Computed values

Calculations on an extra Cl atom in amorphous Ru80P20 (mean over cells, at the highest saddle of the easiest endless path) with r2SCAN meta-GGA (remark: a learned potential made the glass) yield a d$_{NN}$ of Cl of 2.21 Å and a coordination number of Cl of 5.3.

Calculations on an additional Cl atom in a-Ta$_{50}$N$_{32}$O$_{18}$ (mean over cells, at the most stable site) with r2SCAN meta-GGA (remark: a most stable site has a host atom moved to another place, and a lower one may have been missed; a learned potential made the glass) yield a d$_{NN}$ of Cl of 2.49 Å and a coordination number of Cl of 5.7.

With r2SCAN meta-GGA, we obtain for an additional Cl atom in a-Ru$_{70}$Ta$_{30}$ (mean over cells, at the highest saddle of the easiest endless path) (remark: a learned potential made the glass) a d$_{NN}$ of Cl of 2.26 Å and a coordination number of Cl of 7.